First-principles data

Compound & Space group & Case & Functional & Remark & Result \\
\hline
C-type yttrium oxide & - & Zr_Y–Zr_Y complex, charge -1, spin 1/2, on the Y site with 6 O at a mean 2.28 Å and the Y site with 6 O at a mean 2.28 Å, about C1 symmetry, nucleus: Y with 6 O at 2.25 to 2.36 Å, 3.76 Å from the atom with the most spin & HSE06 & - & spin-up minus spin-down electron count in the atom's Voronoi cell 0.062 electrons; integrated s spin density inside the atomic PAW sphere 0.001 electrons; p contribution to the site's PAW-sphere spin magnetisation 0.009 electrons; integrated d spin density inside the atomic PAW sphere 0.030 electrons; f-electron spin density integrated over the atomic PAW sphere 0.003 electrons \\
4H-silicon carbide & - & Mg_Si–Si_C complex, 4H polytype, charge +1, spin 1/2, on the hexagonal site of Si and the quasi-cubic site of C, about Cs symmetry, nucleus: Si with 3 C at 1.87 to 1.90 Å and 1 Si at 2.30 Å, 2.3 Å from the atom with the most spin & DD-PBE0 on HSE06 geometries & this charge is never the stable one & spin-up minus spin-down electron count in the atom's Voronoi cell 0.009 electrons \\
zinc-blende InP & F-43m & vacancy of P next to interstitial H, charge +1, spin 1/2, about Cs symmetry, nucleus: In with 4 P at 2.55 to 2.56 Å, 4.23 Å from the atom with the most spin, mean of 2 alike & DD-PBE0 on HSE06 geometries & this charge is never the stable one & spin-up minus spin-down electron count in the atom's Voronoi cell 0.019 electrons \\
rutile SnO2 & P42/mnm & Ni on Sn's site, charge -1, spin 3/2, about D2h symmetry, nucleus: Sn with 6 O at 2.06 to 2.07 Å, 5.74 Å from the atom with the most spin, mean of 8 alike & r2SCAN on HSE06 geometries & the ground state is unsure & spin-up minus spin-down electron count in the atom's Voronoi cell 0.000 electrons \\
monoclinic hafnium oxide & P21/c & Mg_Hf–Ta_Hf complex, charge -2, spin 1/2, about C1 symmetry, nucleus: Hf with 7 O at 2.05 to 2.24 Å, 3.43 Å from the atom with the most spin & HSE06 & - & spin-up minus spin-down electron count in the atom's Voronoi cell 0.008 electrons; integrated s spin density inside the atomic PAW sphere 0.001 electrons; integrated d spin density inside the atomic PAW sphere 0.007 electrons \\
wurtzite aluminum nitride & - & Ga_Al–Ti_Al complex, charge 0, spin 1/2, about C1 symmetry, nucleus: Ti with 4 N at 1.96 to 2.05 Å, part of the defect and with the most spin & PBEsol on HSE06 geometries & - & spin-up minus spin-down electron count in the atom's Voronoi cell 0.788 electrons \\
tetragonal strontium titanate & I4/mcm & Ru_Ti center, charge +2, spin 1, about C1 symmetry, nucleus: Ti with 6 O at 1.88 to 2.01 Å, 3.93 Å from the atom with the most spin & HSE06 & some of the distortion may be the host's own & spin-up minus spin-down electron count in the atom's Voronoi cell 0.000 electrons; p contribution to the site's PAW-sphere spin magnetisation -0.001 electrons \\
ZrSiO4 & I41/amd & Al on Si's site, charge 0, spin 1/2, about Cs symmetry, nucleus: Si with 4 O at 1.62 to 1.64 Å, 3.98 Å from the atom with the most spin & DD-PBE0 on HSE06 geometries & a lower, rearranged state exists & spin-up minus spin-down electron count in the atom's Voronoi cell 0.000 electrons \\
zinc-blende gallium phosphide & - & Te_P–v_Ga complex, charge -1, spin 1/2, about Cs symmetry, nucleus: Te with 3 Ga at 2.60 to 2.63 Å, part of the defect, 3.59 Å from the atom with the most spin & HSE06 & - & spin-up minus spin-down electron count in the atom's Voronoi cell 0.016 electrons; integrated s spin density inside the atomic PAW sphere 0.002 electrons; p contribution to the site's PAW-sphere spin magnetisation 0.009 electrons; integrated d spin density inside the atomic PAW sphere 0.002 electrons \\
zircon-type hafnium silicate & - & Y_Hf center, charge 0, spin 1/2, about C1 symmetry, nucleus: Y with 8 O at 2.21 to 2.39 Å, part of the defect, 4.8 Å from the atom with the most spin & DD-PBE0 on HSE06 geometries & the defect's images may have set the spin's place & spin-up minus spin-down electron count in the atom's Voronoi cell 0.002 electrons \\
HZO & Pc & W_Hf–v_Zr complex, polar orthorhombic phase, Hf and Zr in alternate (001) planes, charge -1, spin 1/2, about C1 symmetry, nucleus: W with 7 O at 1.82 to 2.38 Å, part of the defect, 4.86 Å from the atom with the most spin & HSE06 & this charge is never the stable one & spin-up minus spin-down electron count in the atom's Voronoi cell 0.000 electrons \\
IGZO & P2/m & W_In–v_Ga complex, Ga and Zn ordered in rows, charge -1, spin 1/2, on the In site with 6 O at a mean 2.19 Å, about C1 symmetry, nucleus: O with 1 W at 2.00 Å, 1 Ga at 2.09 Å and 2 In at 2.27 to 2.31 Å, 2.0 Å from the atom with the most spin & r2SCAN on HSE06 geometries & sensitive to the k-mesh & spin-up minus spin-down electron count in the atom's Voronoi cell 0.046 electrons \\
A-type lanthanum oxide & - & Zn_La center, charge +2, spin 3/2, about C3v symmetry, nucleus: La with 7 O at 2.35 to 2.80 Å, 2.77 Å from the atom with the most spin, mean of 6 alike & r2SCAN on HSE06 geometries & a lower, rearranged state exists; the ground state is unsure & spin-up minus spin-down electron count in the atom's Voronoi cell -0.006 electrons \\
diamond cubic Si & Fd-3m & Au on Si's site next to interstitial vanadium (V, which isn't a vacancy), charge +2, spin 1, about C2v symmetry, nucleus: V with 9 Si at 2.45 to 2.77 Å and 1 Au at 2.75 Å, part of the defect and with the most spin & HSE06 & - & spin-up minus spin-down electron count in the atom's Voronoi cell 2.235 electrons; integrated s spin density inside the atomic PAW sphere 0.019 electrons; p contribution to the site's PAW-sphere spin magnetisation 0.021 electrons; integrated d spin density inside the atomic PAW sphere 2.043 electrons \\
alpha-gallium nitride & - & W_Ga center, charge +1, spin 1, about C3v symmetry, nucleus: W with 4 N at 1.98 to 2.03 Å, part of the defect and with the most spin & PBEsol on HSE06 geometries & - & spin-up minus spin-down electron count in the atom's Voronoi cell 1.331 electrons \\
MgO & Fm-3m & Hg on Mg's site, charge -1, spin 1/2, about Oh symmetry, nucleus: Hg with 6 O at 2.36 Å, part of the defect and with the most spin & HSE06 & - & spin-up minus spin-down electron count in the atom's Voronoi cell 0.325 electrons; integrated s spin density inside the atomic PAW sphere 0.317 electrons; p contribution to the site's PAW-sphere spin magnetisation -0.005 electrons; integrated d spin density inside the atomic PAW sphere 0.001 electrons \\
beta-silicon nitride & - & Tc_Si center, charge 0, spin 1/2, about Cs symmetry, nucleus: Tc with 4 N at 1.87 to 2.02 Å, part of the defect and with the most spin & DD-PBE0 on HSE06 geometries & - & spin-up minus spin-down electron count in the atom's Voronoi cell 0.736 electrons \\
low quartz (silica) & - & F_O–S_O complex, charge 0, spin 1/2, about C1 symmetry, nucleus: F with 1 Si at 1.58 Å, part of the defect, 2.88 Å from the atom with the most spin & PBEsol on HSE06 geometries & this charge is never the stable one & spin-up minus spin-down electron count in the atom's Voronoi cell 0.001 electrons \\
diamond-cubic germanium & - & Cd_Ge center, at the measured lattice, charge -1, spin 1/2, about Cs symmetry, nucleus: Ge with 4 Ge at 2.44 to 2.45 Å, 3.92 Å from the atom with the most spin & PBEsol on HSE06 geometries & probably depends on the cell's size; sensitive to the k-mesh & spin-up minus spin-down electron count in the atom's Voronoi cell 0.020 electrons \\
zinc-blende gallium arsenide & F-43m & S_As–v_Ga complex, charge -1, spin 1/2, about Cs symmetry, nucleus: Ga with 4 As at 2.44 to 2.47 Å, 2.44 Å from the atom with the most spin, mean of 2 alike & PBEsol on HSE06 geometries & - & spin-up minus spin-down electron count in the atom's Voronoi cell 0.009 electrons \\
anatase titanium dioxide & - & Ni_Ti center, charge +2, spin 1, about C2 symmetry, nucleus: Ti with 6 O at 1.81 to 2.16 Å, 2.16 Å from the atom with the most spin, mean of 2 alike & PBEsol on HSE06 geometries & a lower, rearranged state exists & spin-up minus spin-down electron count in the atom's Voronoi cell -0.013 electrons \\
zinc-blende SiGe & F-43m & Co_Si center, an ordered alloy, charge -2, spin 3/2, about Td symmetry, nucleus: Co with 4 Ge at 2.36 Å, part of the defect and with the most spin & r2SCAN on HSE06 geometries & - & spin-up minus spin-down electron count in the atom's Voronoi cell 2.182 electrons \\
monoclinic zirconia & P21/c & Ge_Zr–Sc_Zr complex, charge 0, spin 1/2, about C1 symmetry, nucleus: Sc with 6 O at 2.05 to 2.28 Å, part of the defect, 2.85 Å from the atom with the most spin & HSE06 & a lower, rearranged state exists & spin-up minus spin-down electron count in the atom's Voronoi cell 0.003 electrons; p contribution to the site's PAW-sphere spin magnetisation 0.001 electrons \\
alpha-alumina & - & C_O–La_Al complex, charge +1, spin 1/2, about C1 symmetry, nucleus: Al with 4 O at 1.75 to 2.14 Å and 1 C at 1.94 Å, 1.94 Å from the atom with the most spin & PBEsol on HSE06 geometries & this charge is never the stable one & spin-up minus spin-down electron count in the atom's Voronoi cell 0.030 electrons \\